The band of the In-O stretch of OH bonded to In (one mode per cell) at the reacting site after the step In-O-H* + HfCl4 → In-O-HfCl3* + HCl (earlier: InMe3 binds at O-H and loses Me as CH4, then H2O replaces the grafted group's Me with OH, releasing CH4 (twice)) on SiO2(101) (α-cristobalite, 4.9 single silanols/nm²) (cell covering 1.6 square nanometres) was studied in GGA-PBEsol (remark: not checked against measurements; another conformer than in r2SCAN+rVV10; the product may have lower forms; rough, from few k-points), where its integrated IR absorption intensity per cell, summed over both in-plane polarisations equals 77 km/mol.